Simulation summary

Within DFT (r2SCAN), the (010) surface of HgIn2PbCl4 (C2/m) (4.3 Å film) is found to have an electron affinity of 2.77 eV.

the rhombohedral LaNaSe$_2$ (10$\bar{1}$0) surface (R$\bar{3}$m) (film 12.5 angstroms in thickness) was studied in sX-LDA, where its electron affinity equals 3.02 eV.

Within DFT (r2SCAN), an ultrathin sheet of RhPCl$_2$ (remark: doubtful) is found to have an electron affinity of 5.12 eV.

As1 Br6 Fr2 Na1(110) surface (Fm-3m, No. 225) (7.8 Å thick layer) was studied in hybrid DFT (HSE06), where its electron affinity equals 2.86 eV.

Within sX-LDA, the orthorhombic SnHgCu$_2$S$_4$ (110) surface (Pmn2$_1$) (film 10.1 angstroms in thickness) is found to have an electron affinity of 4.54 eV.

The (11-20) surface of LiBaInCl6 (P312) (6.6 Å film) was studied in DFT (r2SCAN), where its electron affinity equals 3.87 eV.

the orthorhombic Mg$_2$SrO$_3$ (010) surface (Immm) (film 8.3 angstroms in thickness) was studied in PBEsol+D3, where its electron affinity equals 1.28 eV.

Within DFT (r2SCAN), the orthorhombic SnSi$_4$C$_2$Ge$_3$ (100) surface (Imm2) (film 3.5 angstroms in thickness) is found to have an electron affinity of 4.04 eV.

Within mBEEF, a sheet of SiTe2 is found to have an electron affinity of 3.63 eV.

Within DFT-LDA, an ultrathin sheet of trigonal Ge$_2$Bi$_2$Se$_5$ (P$\bar{3}$m1) (layer number N = 1) is found to have an electron affinity of 5.10 eV.

the monoclinic Al$_2$Ga$_3$NP$_4$ (010) surface (Cm) (film 5.6 angstroms in thickness) was studied in DFT-LDA, where its electron affinity equals 5.04 eV.

the monoclinic CdAg$_2$SiS$_3$Se (010) surface (Cm) (film 7.8 angstroms in thickness) was studied in r2SCAN+rVV10, where its electron affinity equals 4.29 eV.

Within HSEsol, the (100) surface of MgPb2Sn2Se5 (Imm2) (8.3 Å film) is found to have an electron affinity of 3.33 eV.

Within r2SCAN+rVV10, an ultrathin sheet of Sn$_4$GeS$_5$Se$_5$ (remark: doubtful) is found to have an electron affinity of 5.64 eV.

Within sX-LDA, the (11-20) surface of GeHfO3 (R3m) (11.5 Å film) is found to have an electron affinity of 2.66 eV.

Within DFT (r2SCAN), the (010) surface of In3Ga2P2As3 (Cm) (6.2 Å film) is found to have an electron affinity of 4.58 eV.

the orthorhombic CdAg$_2$GeSe$_2$Te$_2$ (110) surface (Fmm2) (film 15.3 angstroms in thickness) was studied in DFT-LDA, where its electron affinity equals 4.55 eV.

Within DFT (r2SCAN), the (110) surface of HgZnO2 (I-42d) (8.8 Å film) is found to have an electron affinity of 4.77 eV.

the orthorhombic HgAg$_2$GeS$_2$Se$_2$ (110) surface (Fmm2) (film 5.8 angstroms in thickness) was studied in DFT (r2SCAN), where its electron affinity equals 4.57 eV.

The (001) surface of CaCoF4 (I41/a) (5.5 Å film) was studied in hybrid DFT (HSE06), where its electron affinity equals 2.12 eV.

Within DFT (r2SCAN), the tetragonal ordered Hg$_{0.8}$Zn$_{0.2}$S (100) surface (I$\bar{4}$m2) (film 6.1 angstroms in thickness) is found to have an electron affinity of 4.45 eV.

Within r2SCAN+rVV10, a sheet of Mg2CoBr6 (P-31m) (1 layer) is found to have an electron affinity of 5.28 eV.

Within DFT-LDA, the monoclinic Bi$_2$AgS$_3$Cl (010) surface (P2$_1$/m) (film 6.0 angstroms in thickness) is found to have an electron affinity of 4.52 eV.

Within hybrid DFT (HSE06), the orthorhombic SrGeOSe$_2$ (100) surface (P2$_1$2$_1$2$_1$) (film 9.3 angstroms in thickness) is found to have an electron affinity of 3.19 eV.

the monoclinic calcium metagermanate (001) surface (C2/c) (film 5.4 angstroms in thickness) was studied in DFT-LDA, where its electron affinity equals 3.10 eV.

the hexagonal ZnBaSi (11$\bar{2}$0) surface (P6$_3$/mmc) (film 8.6 angstroms in thickness) was studied in DFT (r2SCAN), where its electron affinity equals 2.85 eV.

Within vdW-DF3-opt2, the monoclinic InCdAgSe$_3$ (010) surface (Cm) (film 4.3 angstroms in thickness) is found to have an electron affinity of 4.26 eV.

Within DFT (PBEsol), the trigonal Mg$_2$SrP$_2$O$_8$ (10$\bar{1}$1) surface (P$\bar{3}$) (film 11.8 angstroms in thickness) is found to have an electron affinity of 2.12 eV.

Within DFT-LDA, an ultrathin sheet of silicon phosphide is found to have an electron affinity of 4.49 eV.

Within hybrid DFT (HSE06), the (100) surface of Cd2Zn3S3Se2 (Imm2) (6.0 Å film) is found to have an electron affinity of 3.57 eV.

Within WC, the orthorhombic CdBeSe$_2$ (100) surface (Pmn2$_1$) (film 5.8 angstroms in thickness) is found to have an electron affinity of 3.70 eV.

Within DFT (r2SCAN), the (100) surface of In4AlAs2Sb3 (Imm2) (4.4 Å film) is found to have an electron affinity of 3.75 eV.